Calculated properties

Calculations on Bi₂InSe₄ (R-3m, rhombohedral) with DFT (LDA) yield a formation energy from the elements of -0.37 eV/atom.
Calculations on YCuS₂ (P-4m2, tetragonal) with WC yield a calculated VBM–CBM gap of 1.20 eV.